Computed values

Compound, Space group, Case, Theory, Mean density of states in a window of roughly ±0.2 eV centred on E_F [states/eV per atom], Electron spin polarization in an energy window around E_F [%], max. atomic spin moment m_s [μ_B]
Ca2IrAlO6, C2/m, using the Ca2IrGaO6 cell parameters, r2SCAN+rVV10, 0.323, -95.06, 1.088